{"compound": "HoP", "space_group": "Fm-3m", "system": "holes", "method": "HSE06", "maximum S²σ/τ at room temperature [×10¹⁰ W/(m K² s)]": 2.3, "maximum S²σ/τ at 600 K [×10¹⁰ W/(m K² s)]": 7.2, "maximum S²σ/τ at 900 K [×10¹⁰ W/(m K² s)]": 13}
{"compound": "MgAl₂Si₂", "space_group": "P3̄m1, #164", "method": "r²SCAN", "superconducting Tc (mu* = 0.10) [K]": 0.00, "superconducting Tc (mu* = 0.16) [K]": 0.00}
{"compound": "La₅AgS₈", "space_group": "I4̄, #82", "system": "conduction-band electrons", "method": "HSE06 + spin-orbit coupling", "maximum S²σ/τ at 600 K for abs(S) ≥ 100 μV/K [×10¹⁰ W/(m K² s)]": 9.2}
{"compound": "chalcopyrite CuBS₂", "method": "r²SCAN", "highest phonon frequency ω_max [cm⁻¹]": 703, "maximum longitudinal phonon frequency at the Gamma point [cm⁻¹]": 683, "DOS-weighted average phonon frequency ωav [cm⁻¹]": 340, "TD derived from the average phonon frequency [K]": 653, "maximum phonon gap [cm⁻¹]": 122, "zero-point vibrational energy (ZPVE) [meV per atom]": 63.3}